Computed values

With r²SCAN+D4, we obtain for orthorhombic BC₂N in P222₁ a holes' least distance to the next band, among the states near their edge of 0.18 eV, a hole mass in the lightest direction of 0.43 mₑ, a hole mass in the heaviest direction of 0.67 mₑ and a holes' distance to the next band at their edge of 0.19 eV.
Calculations on Ba2OsN4 in P21/m with r2SCAN yield a volume of 19.9 Å³ per atom.
With r2SCAN, we obtain for rhombohedral ZrTbS₂ in R-3m a formation energy of -1.93 eV per atom.
With r²SCAN+rVV10, we obtain for tetragonal AuI (gold(I) iodide) in P4₂/ncm a hole mass in the heaviest direction of 3.21 mₑ, a holes' distance to the next band at their edge of 0.00 eV, an electrons' least distance to the next band, among the states near their edge of 0.00 eV, a holes' least distance to the next band, among the states near their edge of 0.00 eV, a greatest mass of either carrier in any direction of 3.21 mₑ and a greater of the two carriers' density-of-states masses of 1.31 mₑ.
With r2SCAN, we obtain for NaOH·H2O in Pna21 a hydrostatic piezoelectric coefficient of 5.5 pC/N, a least principal strain coefficient in a field along the polar axis of -11.4 pC/N, a largest piezoelectric shear coefficient of 21.3 pC/N and a largest coupling of a shear thickness vibration of 7.5 %.
Calculations on CuGaTe2 in P-42c with HSE06 yield a calculated least direct gap of 0.96 eV. As measured, CuGaTe2 (chalcopyrite, I-42d) has a band gap of 1.23 eV.
Calculations on trigonal InSeI (indium selenoiodide) in P3m1 with r²SCAN, averaged at 300 K yield a mean hole mass of 1.80 mₑ.
With LDA, we obtain for tetragonal AlMgSb in I4/mmm a formation energy of -0.09 eV per atom.
Calculations on tetragonal Ti₃O₅F in P4/mmm with PBEsol yield a magnetic moment of 0.00 μB per atom.
With PBEsol, we obtain for Pd2CuBe in Fm-3m a resistivity at 300 K of a square wire 8 nm wide of 28.3 μΩ cm.
With DD-r²SCANH with spin-orbit coupling, we obtain for CsB3O5 in P212121 a calculated band gap of 9.67 eV. Experiment gives it an optical gap of 7.42 eV (absorption edge).
With HSE06, we obtain for monoclinic TiLuO₃Cl in C2/m a calculated band gap of 4.85 eV.
Calculations on monoclinic NaNbSi₂O₇·3H₂O in Cc with r2SCAN yield a magnetic moment of 0.00 μB per atom.
Calculations on rhombohedral CrO(OH) (chromium oxyhydroxide) in R3m with r²SCAN+rVV10 yield a density-of-states mass of the electrons of 3.65 mₑ, an electron mass in the lightest direction of 2.17 mₑ, an electron mass in the heaviest direction of 2.75 mₑ, an electrons' distance to the next band at their edge of 0.08 eV, a density-of-states mass of the holes of 4.20 mₑ and a hole mass in the lightest direction of 2.55 mₑ.
With a learned potential, quasi-harmonic to first order, on a structure that the potential relaxed and DFT didn't, we obtain for gamma-lithium iron(III) oxide in I4₁/amd a mean linear thermal expansion at 300 K by a learned potential of 14.7 10⁻⁶/K, a mean Grüneisen parameter at 300 K by a learned potential of 1.58, a thermal pressure coefficient at 300 K by a learned potential of 5.66 MPa/K, a thermal expansion along a at 300 K by a learned potential of 6.5 10⁻⁶/K, a thermal expansion along b at 300 K by a learned potential of 6.5 10⁻⁶/K and a thermal expansion along c at 300 K by a learned potential of 31.1 10⁻⁶/K.
With r²SCAN+rVV10, we obtain for rhombohedral YRbO₂ in R-3m a volume of 16.9 Å³ per atom.